Computed values

Q: What does DFT (r2SCAN) give for InNi₄Y (F-43m)?
A: The E_f is -0.36 eV/atom.

Task: estimate the DFT (r2SCAN) result for Ga₈Mg₃TeO₁₈ (P3).
Answer: E_f -2.12 eV/atom